First-principles data

Crystal, Space group, System, Functional, Remark, Result
Mg3Ni2PdGa3, "P-6, #174", -, DFT-PBEsol, -, density of states within about 0.4 eV of the Fermi energy 0.446 states/eV per atom; mixing energy relative to MgPdGa and MgNiGa in the P-62m structure -9.162 meV per atom
ScV4Al8, "I4/mmm, #139", "neutral vacancy on the vanadium sublattice, 26-atom cell", DFT-r2SCAN, -, density of states within about 0.4 eV of the Fermi energy 0.687 states/eV per atom
Mg2Ga9Al, "P4/mmm, #123", "substitutional Si impurity at the Ga site (site 1 of 4), 1 in 18", optB86b-vdW, -, density of states within about 0.4 eV of the Fermi energy 0.386 states/eV per atom
6R-TaS2, R3m, "Lu substituting for Ta (site 1 of 2), 1 in 8", r²SCAN+SOC, -, density of states within about 0.4 eV of the Fermi energy 0.411 states/eV per atom
YbIn, "Pm-3m, #221", -, DFT-r2SCAN, -, density of states within about 0.4 eV of the Fermi energy 0.411 states/eV per atom
Zr2Ta3WC6, "P-3m1, #164", -, DFT-r2SCAN, -, density of states within about 0.4 eV of the Fermi energy 0.301 states/eV per atom
Hf2CrIn, "P4/mmm, #123", -, DFT-PBEsol, -, density of states within about 0.4 eV of the Fermi energy 0.751 states/eV per atom
WRu5Al4, P4/mmm, "neutral Ru vacancy (site 2 of 3), 40-atom cell", DFT-PBEsol, -, density of states within about 0.4 eV of the Fermi energy 0.688 states/eV per atom
Mg2HfPt3, "P-3m1, #164", -, DFT-PBEsol, -, density of states within about 0.4 eV of the Fermi energy 0.460 states/eV per atom
Y3PbC, "Pm-3m, #221", -, SCAN, -, density of states within about 0.4 eV of the Fermi energy 0.442 states/eV per atom
MnCoPt6, "P4/mmm, #123", "substitutional Cu impurity at the Co site, 1 in 4", r²SCAN+rVV10, not the ground state, density of states within about 0.4 eV of the Fermi energy 0.764 states/eV per atom; spin polarization P close to the Fermi level -3.15 %; total spin magnetic moment of the cell 29.03 μ_B; max. atomic spin moment m_s 4.166 μ_B
Sc2Rh4ZnSn, "R-3m, #166", -, DFT-PBEsol, -, density of states within about 0.4 eV of the Fermi energy 0.316 states/eV per atom
V3GaN, "Cmcm, #63", -, DFT (LDA), -, density of states within about 0.4 eV of the Fermi energy 0.789 states/eV per atom
V2Mo2Al3, "R-3m, #166", "substitutional Ta impurity at the Mo site, 1 in 8", mBEEF, -, density of states within about 0.4 eV of the Fermi energy 0.623 states/eV per atom
Nb4N5, I4/m, "P substituting for N (5-fold site), 1 in 20", AM05, -, density of states within about 0.4 eV of the Fermi energy 0.264 states/eV per atom
NiCuSn4, "P4/mmm, #123", "substitutional Cd impurity at the Sn site, 1 in 16", WC, -, density of states within about 0.4 eV of the Fermi energy 0.402 states/eV per atom